First-principles data

With DFT (r2SCAN), we obtain for a Zn atom (neighbours O at 1.83 and 1.87 Å; nearest metal Ga at 2.62 Å; 2.04 Å from the defect) at an O vacancy holding one H (charge 0; as H on metal; the missing O was bonded to 2 Ga and 2 Zn; nearest metals Zn at 2.0 Å, Zn at 2.1 Å, Ga at 2.1 Å, Ga at 2.3 Å and Zn at 3.1 Å) in amorphous In-Ga-Zn oxide (In:Ga:Zn = 1:3:6) (remark: not checked against measurements; a learned potential made the glass; the isotropic part lacks core polarization; this form is never the stable one in HSE06) a Fermi contact term a_iso for ⁶⁷Zn of 165 MHz, a smallest-magnitude principal component of the zinc-67 hyperfine interaction of 148 MHz, a ⁶⁷Zn hyperfine coupling A_yy (intermediate-magnitude principal value) of 159 MHz and a zinc-67 principal hyperfine parameter A of largest magnitude of 187 MHz.